* a-HfO2 with a surface OH coverage of 6.7 per nm², phenylphosphonic acid adsorbed, lateral cell area: 1.19 nm²: r²SCAN+rVV10 (remark: one patch of a glass that a learned potential made) d(O_ads–Hf_surf), shortest 2.17 Å, d(H_ads–O_surf), shortest 1.48 Å, maximum relative elongation of the molecule's O–H bonds on adsorption 8 %, Bader charge of the adsorbate -0.05 e